Task: estimate the GGA-PBEsol result for Na$_2$Cd$_2$PSb (#8).
Answer: reflectance at 589 nm 37.64 %, index of refraction at 589 nm 3.589, extinction coefficient at 589 nm 1.401, index of refraction at 193 nm 0.735 and extinction coefficient at 193 nm 1.979